[DFT-r2SCAN] ordered Cd0.5Zn0.5S (No. 6), Se substituting for S (site 4 of 8), 1 in 16: calculated largest eigenvalue gap in the neighborhood of the Fermi level = 1.678 eV, calculated HOMO-LUMO energy gap ΔE_HL = 1.678 eV
[r²SCAN+D3(BJ)] ordered Y4Ge2.5Sn0.5 (No. 82), Al substituting for Ge (site 1 of 2), 20% Al: near-Fermi-level density of states (DOS, window half-width ≈ 0.4 eV) = 0.458 states/eV per atom
[MACE-MPA-0 (machine-learned potential)] BeGeP2 (No. 43): V/N = 17.7 Å³ per atom
[r²SCAN+D3(BJ)] Sr2Zr3O8 (110) (No. 12), 11.2 Å film: ionisation energy = 5.80 eV